Simulation summary

crystal	symmetry	theory	result
AsAuCa	P63mc, #186	SevenNet-l3i5 (machine-learned potential)	ΔH_f -0.88 eV per atom
Lu2O	P-3m1, #164	PBEsol	bulk elastic modulus 99 GPa